BaSrHgAs₂ [Cmc2₁] by r²SCAN → hole mass (harmonic mean over directions) 0.214 m_e